First-principles data

| Crystal | System | Functional | Remark | Result |
|---|---|---|---|---|
| polar orthorhombic (Pca21) HfO2 with Y on 6.25% of the cation sites and V on 6.25% of the cation sites | stress-free, one quasi-random Hf28Y2V2O64 cell, uniform polarization reversal with oxygen crossing the cation planes, through Pbcm | r²SCAN+rVV10 | not checked against measurements | ferroelectric switching barrier 134.5 meV per formula unit; energy difference between the reversed and initial states at fixed dopant positions 6.6 meV per formula unit; P_s along c (ΔP/2) 74.1 μC/cm2 |
| polar orthorhombic (Pca21) Hf0.5Zr0.5O2 with Y on 3.12% of the cation sites and P on 3.12% of the cation sites | stress-free, one quasi-random Hf15Zr15YPO64 cell, uniform polarization reversal with oxygen crossing the cation planes, through Pbcm | DFT-PBEsol | not checked against measurements | ferroelectric switching barrier 156.7 meV per formula unit; energy difference between the reversed and initial states at fixed dopant positions 4.9 meV per formula unit; P_s along c (ΔP/2) 73.7 μC/cm2 |
| wurtzite AlN with 8.33% Zn and 8.33% Hf on the cation sublattice | (0001) film, +3% biaxial strain, Al40Zn4Hf4N48 SQS cell, homogeneous polarization switching via the h-BN-like structure | HSE06 on r²SCAN+rVV10 geometries | not checked against measurements | ferroelectric switching barrier 173.5 meV per formula unit |
| vacancy-compensated Gd-doped Pca2₁ Hf0.5Zr0.5O2, Gd on 12.5% of cation sites and vacancies on 3.12% of O sites | uniform cation-plane-crossing switching path through Pbcm (oxygen crosses), (001) film, ε_biax = +2%, one quasirandom Hf14Zr14Gd4O62 cell | r²SCAN+rVV10 | not checked against measurements | ferroelectric switching barrier 168.8 meV per formula unit; energy difference between the reversed and initial states at fixed dopant positions 27.1 meV per formula unit; P_s along c (ΔP/2) 69.6 μC/cm2 |
| o-Hf0.5Zr0.5O2 (Pca2₁, polar) | (011) layer under equibiaxial strain of +2%, one Hf16Zr16O64 special quasi-random cell, domain-wall-free polarization reversal through the tetragonal phase | HSE06 on r²SCAN+rVV10 geometries | not checked against measurements; the tetragonal structure is distorted | ferroelectric switching barrier 55.2 meV per formula unit |
| wurtzite Al0.75Sc0.25N with 8.33% Mg and 8.33% Ti on the cation sublattice | zero pressure, single Al28Sc12Ti4Mg4N48 SQS realization, uniform (no nucleation or domain walls) switching through the layered hexagonal structure | HSE06 on r²SCAN+rVV10 geometries | not checked against measurements | ferroelectric switching barrier 56.0 meV per formula unit |
| vacancy-compensated Mg-doped Pca2₁ HfO2, Mg on 6.25% of cation sites and vacancies on 3.12% of O sites | (001) thin film, -2% epitaxial strain, one Hf30Mg2O62 SQS supercell, lowest unconstrained path found for ferroelectric switching of 32 f.u. | r²SCAN+rVV10 | not checked against measurements | ferroelectric switching barrier 37.2 meV per formula unit |
| vacancy-compensated Sc-doped Pca2₁ HfO2, Sc on 6.25% of cation sites and vacancies on 1.56% of O sites | (111) layer under equibiaxial strain of -1%, one Hf30Sc2O63 special quasi-random cell, domain-wall-free polarization reversal through the tetragonal phase | DFT-r2SCAN | not checked against measurements | ferroelectric switching barrier 64.9 meV per formula unit; energy difference between the reversed and initial states at fixed dopant positions 4.6 meV per formula unit; P_s along c (ΔP/2) 50.5 μC/cm2 |
| vacancy-compensated Ga-doped Pca2₁ ZrO2, Ga on 6.25% of cation sites and vacancies on 1.56% of O sites | (001) thin film, -1% epitaxial strain, one Zr30Ga2O63 SQS supercell, lowest unconstrained path found for ferroelectric switching of 32 f.u. | DFT-PBEsol | not checked against measurements | ferroelectric switching barrier 25.5 meV per formula unit |
| wurtzite GaN with 16.7% Ca and 8.33% Nb on the cation sublattice | zero external stress, single Ga36Ca8Nb4N48 SQS cell, lowest-lying free (unconstrained) switching path found, 48-f.u. cell | r²SCAN+rVV10 | not checked against measurements | ferroelectric switching barrier 85.1 meV per formula unit |
| wurtzite GaN containing 8.33 at.% indium relative to total cations | (0001) film, -3% biaxial strain, Ga44In4N48 SQS cell, homogeneous polarization switching via the h-BN-like structure | DFT-PBEsol | not checked against measurements | ferroelectric switching barrier 647.3 meV per formula unit; energy difference between the reversed and initial states at fixed dopant positions 0.0 meV per formula unit; P_s along c (ΔP/2) 144.1 μC/cm2 |
| wurtzite AlN with 12.5% Li and 25% Hf on the cation sublattice | zero external stress, single Al30Hf12Li6N48 SQS cell, lowest-lying free (unconstrained) switching path found, 48-f.u. cell | HSE06 on r²SCAN+rVV10 geometries | not checked against measurements | ferroelectric switching barrier 32.3 meV per formula unit |
| wurtzite AlN with 16.7% Mg and 16.7% Si on the cation sublattice | (0001) thin film, +2% epitaxial strain, one Al32Mg8Si8N48 SQS supercell, lowest unconstrained path found for ferroelectric switching of 48 f.u. | HSE06 on r²SCAN+rVV10 geometries | not checked against measurements | ferroelectric switching barrier 77.6 meV per formula unit |
| polar orthorhombic (Pca21) ZrO2 with Si on 3.12% of the cation sites and Sn on 3.12% of the cation sites | stress-free, one quasi-random Zr30SiSnO64 cell, uniform polarization reversal with oxygen crossing the cation planes, through Pbcm | HSE06 on r²SCAN+rVV10 geometries | not checked against measurements | ferroelectric switching barrier 177.3 meV per formula unit |
| wurtzite GaN with 4.17% of the anions replaced by As | stress-free conditions, Ga48N46As2 computational cell, 48 formula units reversing polarization by the lowest-barrier unconstrained path located | DFT-PBEsol | not checked against measurements | ferroelectric switching barrier 110.4 meV per formula unit |
| vacancy-compensated Nd-doped Pca2₁ HfO2, Nd on 6.25% of cation sites and vacancies on 1.56% of O sites | uniform cation-plane-crossing switching path through Pbcm (oxygen crosses), (111) film, ε_biax = +2%, one quasirandom Hf30Nd2O63 cell | DFT-r2SCAN | not checked against measurements | ferroelectric switching barrier 175.8 meV per formula unit; energy difference between the reversed and initial states at fixed dopant positions 0.0 meV per formula unit; P_s along c (ΔP/2) 72.0 μC/cm2 |
| wurtzite AlN with Y on 16.7% of the cation sites, with the dopants confined to every second basal plane | stress-free, Al40Y8N48 cell, lowest unconstrained path found for polarization reversal in 48 formula units | r²SCAN+rVV10 | not checked against measurements | ferroelectric switching barrier 71.6 meV per formula unit |
| wurtzite Al0.67Sc0.33N containing 16.7 at.% yttrium relative to total cations | (0001) film, -1% biaxial strain, Al24Sc16Y8N48 SQS cell, homogeneous polarization switching via the h-BN-like structure | r²SCAN+rVV10 | not checked against measurements | ferroelectric switching barrier 224.8 meV per formula unit; energy difference between the reversed and initial states at fixed dopant positions -0.9 meV per formula unit |
| polar orthorhombic (Pca21) HfO2 with Ca on 3.12% of the cation sites and Nb on 6.25% of the cation sites | zero external stress, single Hf29Nb2CaO64 SQS cell, lowest-lying free (unconstrained) switching path found, 32-f.u. cell | DFT-PBEsol | not checked against measurements | ferroelectric switching barrier 55.6 meV per formula unit |
| wurtzite GaN with 16.7% Mg and 16.7% Si on the cation sublattice | (0001) thin film, +2% epitaxial strain, one Ga32Mg8Si8N48 SQS supercell, lowest unconstrained path found for ferroelectric switching of 48 f.u. | DFT-PBEsol | not checked against measurements | ferroelectric switching barrier 87.8 meV per formula unit |
| wurtzite ZnO doped with Hf (2.08% of cation sites), charge-compensated by cation vacancies (2.08% of cation sites) | zero external stress, single Zn46HfO48 SQS cell, lowest-lying free (unconstrained) switching path found, 48-f.u. cell | DFT (LDA) | not checked against measurements | ferroelectric switching barrier 56.7 meV per formula unit |
| wurtzite AlN containing 8.33 at.% yttrium relative to total cations | (0001) thin film, 0% epitaxial strain, one Al44Y4N48 SQS supercell, lowest unconstrained path found for ferroelectric switching of 48 f.u. | r²SCAN+rVV10 | not checked against measurements | ferroelectric switching barrier 74.8 meV per formula unit |
| wurtzite ZnO containing 8.33 at.% cadmium relative to total cations | (0001) film, 0% biaxial strain, Zn44Cd4O48 SQS cell, homogeneous polarization switching via the h-BN-like structure | DFT-r2SCAN | not checked against measurements | ferroelectric switching barrier 243.0 meV per formula unit; energy difference between the reversed and initial states at fixed dopant positions 0.0 meV per formula unit; P_s along c (ΔP/2) 82.8 μC/cm2 |
| polar orthorhombic (Pca21) ZrO2 with Ba on 6.25% of the cation sites and W on 6.25% of the cation sites | fully relaxed at zero stress, one Zr28Ba2W2O64 special quasirandom structure, uniform switching path that exchanges the polar and spacer layers | r²SCAN+rVV10 | not checked against measurements | ferroelectric switching barrier 13.0 meV per formula unit; energy difference between the reversed and initial states at fixed dopant positions -9.1 meV per formula unit; P_s along c (ΔP/2) 47.9 μC/cm2 |
| wurtzite Al0.75Sc0.25N doped with Hf (6.25% of cation sites), charge-compensated by cation vacancies (2.08% of cation sites) | (0001) film, -1% biaxial strain, Al32Sc12Hf3N48 SQS cell, homogeneous polarization switching via the h-BN-like structure | DFT-PBEsol | not checked against measurements | ferroelectric switching barrier 212.7 meV per formula unit; energy difference between the reversed and initial states at fixed dopant positions 8.3 meV per formula unit; P_s along c (ΔP/2) 106.7 μC/cm2 |
| polar orthorhombic (Pca21) HfO2 with Y on 6.25% of the cation sites and W on 3.12% of the cation sites | zero external stress, single Hf29Y2WO64 SQS cell, lowest-lying free (unconstrained) switching path found, 32-f.u. cell | DFT-PBEsol | not checked against measurements | ferroelectric switching barrier 48.1 meV per formula unit |
| wurtzite GaN with 8.33% Zn and 8.33% Sn on the cation sublattice | zero external stress, single Ga40Zn4Sn4N48 SQS cell, lowest-lying free (unconstrained) switching path found, 48-f.u. cell | HSE06 on r²SCAN+rVV10 geometries | not checked against measurements | ferroelectric switching barrier 104.9 meV per formula unit |
| o-HfO2 (Pca2_1) anion-doped with S on 1.56% of the anion sublattice | stress-free conditions, Hf32O63S computational cell, concerted polarization reversal of the whole cell via the tetragonal state | DFT (LDA) | not checked against measurements; the tetragonal structure is no minimum here, so the path may pass by others | ferroelectric switching barrier 93.3 meV per formula unit; energy difference between the reversed and initial states at fixed dopant positions 0.1 meV per formula unit; P_s along c (ΔP/2) 58.8 μC/cm2 |
| wurtzite ZnO with 4.17% Na and 4.17% Y on the cation sublattice | zero external stress, single Zn44Na2Y2O48 SQS cell, lowest-lying free (unconstrained) switching path found, 48-f.u. cell | DFT-r2SCAN | not checked against measurements | ferroelectric switching barrier 54.5 meV per formula unit |
| wurtzite ZnO containing 8.33 at.% cobalt relative to total cations | zero pressure, single Zn44Co4O48 SQS realization, uniform (no nucleation or domain walls) switching through the layered hexagonal structure | DFT-r2SCAN | not checked against measurements; a structure has almost no gap, so the k-mesh may be too coarse | ferroelectric switching barrier 119.7 meV per formula unit; energy difference between the reversed and initial states at fixed dopant positions 0.0 meV per formula unit |
| wurtzite Al0.67Sc0.33N with P on 4.17% of the anion sites | stress-free, one quasi-random Al32Sc16P2N46 cell, lowest unconstrained path found for polarization reversal in 48 formula units | DFT-PBEsol | not checked against measurements | ferroelectric switching barrier 62.7 meV per formula unit |
| wurtzite GaN with Be on 4.17% of the cation sites and Si on 4.17% of the cation sites | stress-free, one quasi-random Ga44Be2Si2N48 cell, uniform polarization reversal through the layered hexagonal structure | DFT-PBEsol | not checked against measurements | ferroelectric switching barrier 459.7 meV per formula unit; energy difference between the reversed and initial states at fixed dopant positions -1.2 meV per formula unit; P_s along c (ΔP/2) 135.7 μC/cm2 |